First-principles data

baddeleyite (ZrO2), silver-for-zirconium substitution / DFT-r2SCAN (remark: the spin is unsure) / m_loc(Ag), q = -2, PAW-sphere projection 0.47 μ_B
MgO, silver at an interstitial site / DFT-r2SCAN (remark: the spin is unsure; a lower state may be missing) / m_loc(Ag), q = 0, PAW-sphere projection 0.16 μ_B
cubic diamond (C), substitutional silver impurity / DFT-r2SCAN (remark: the spin is unsure) / m_loc(Ag), q = -1, PAW-sphere projection 0.47 μ_B / m_loc(Ag), q = -2, PAW-sphere projection 0.25 μ_B